Computed values

vdW-DF3-opt2 run on La4N2O in R-3m, no. 166, (11-20)-oriented surface, 9.1 Å film finished: workfunction = 2.84 eV
hybrid DFT (HSE06) run on Y2Ni2Te in P-6m2, no. 187, (11-20)-oriented surface, 6.0 Å film finished: workfunction = 3.50 eV
hybrid DFT (HSE06) run on Mg3Si2, (100) film, about 8 Å thick, with Zn for the outermost Mg finished: workfunction = 3.78 eV
DFT-PBEsol run on Ni2Ga2Al, (11-20) film, about 8 Å thick (on the ordered crystal's own axes), with Sn for the outermost Al finished: workfunction = 4.68 eV
r2SCAN+SOC run on RuRh2Pt in I-4m2, (100) surface, 7.6 Å film finished: workfunction = 5.23 eV
DFT-PBEsol run on Hf4ZrS8Te2, sheet finished: workfunction = 5.08 eV
r2SCAN+D3(BJ) run on NbCoTe2 in P3m1, no. 156, sheet, 3 layers (remark: doubtful) finished: workfunction = 4.91 eV
DFT (LDA) run on TiRu3Al2 in Cmmm, no. 65, (0 1 0)-oriented surface, 19.0 Å film finished: workfunction = 4.95 eV
DFT (LDA) run on WIr2In in P4/mmm, no. 123, (1 1 0)-oriented surface, 4.0 Å film finished: workfunction = 4.71 eV
DFT (r2SCAN) run on TaFe in Pm-3m, (110) surface, 4.3 Å film (remark: doubtful) finished: workfunction = 4.46 eV
DFT (LDA) run on Ta3In2Se6 in R32, (10-11) surface, 5.0 Å film finished: workfunction = 4.55 eV
TM run on IrAl2 in P-62m, (10-10) surface, 12.3 Å film finished: workfunction = 4.70 eV
DFT (LDA) run on PdNi2Zn3, (110) film, about 8 Å thick finished: workfunction = 4.60 eV
DFT-PBEsol run on Zr2TiZn3 in P4/mmm, no. 123, (1 0 1)-oriented surface, 9.2 Å film finished: workfunction = 3.91 eV
MS0 run on Ni5GaSe2 in I4/mmm, sheet, 1 layer (remark: doubtful) finished: workfunction = 4.79 eV
DFT-PBEsol run on Ti2N in P-31m, no. 162, (11-20)-oriented surface, 10.2 Å film finished: workfunction = 3.21 eV
r2SCAN+rVV10 run on MnAl3 in P42/mnm, no. 136, (1 0 0)-oriented surface, 9.3 Å film (remark: doubtful) finished: workfunction = 3.87 eV
SG4 run on Au2Ag2SnBi in I4mm, no. 107, (1 0 0)-oriented surface, 8.3 Å film finished: workfunction = 4.12 eV
hybrid DFT (HSE06) run on In3Se4 in C2/m, no. 12, (0 1 0)-oriented surface, 9.9 Å film finished: workfunction = 4.61 eV
r2SCAN+SOC run on LiTaRuSi in F-43m, no. 216, (1 1 0)-oriented surface, 6.4 Å film finished: workfunction = 3.59 eV
r2SCAN+D3(BJ)-ATM run on CaMg2Cu2 in I4/mmm, no. 139, (1 0 0)-oriented surface, 6.2 Å film finished: workfunction = 3.49 eV
DFT-PBEsol run on Rh3NiAl6 in P3m1, (11-20) surface, 4.1 Å film finished: workfunction = 4.64 eV
WC run on FePd2Zn in P4/mmm, no. 123, (1 1 0)-oriented surface, 7.8 Å film finished: workfunction = 4.44 eV
DFT-PBEsol run on VWGeSi3 in Amm2, no. 38, (0 1 0)-oriented surface, 4.5 Å film finished: workfunction = 4.56 eV
DFT-PBEsol run on Y2Fe3Al in P63/mmc, no. 194, (10-10)-oriented surface, 8.9 Å film finished: workfunction = 3.00 eV
rVV10 run on HfV2SnS8 in Pm, no. 6, sheet, 1 layer finished: workfunction = 6.13 eV
optB86b-vdW run on HfCuSiAs in P4/nmm, no. 129, (1 0 0)-oriented surface, 7.2 Å film finished: workfunction = 4.76 eV
HSE12s run on CoCuSn4 in P4/mmm, no. 123, (1 0 1)-oriented surface, 7.2 Å film (remark: doubtful: the cells may be in different spin or electronic states, so their differences needn't come from the stated change) finished: workfunction = 4.55 eV
optB86b-vdW run on LaIr2Ga2 in P4/nmm, no. 129, (1 0 0)-oriented surface, 8.5 Å film finished: workfunction = 4.10 eV
DFT (r2SCAN) run on WPt5Zn4 in P4/mmm, no. 123, (1 0 1)-oriented surface, 11.0 Å film finished: workfunction = 4.60 eV
hybrid DFT (HSE06) run on Ta3Pd in Cmmm, (100) surface, 3.4 Å film finished: workfunction = 4.33 eV
r2SCAN+SOC run on Ti4C3Bi in R-3m, no. 166, (11-20)-oriented surface, 4.7 Å film finished: workfunction = 3.85 eV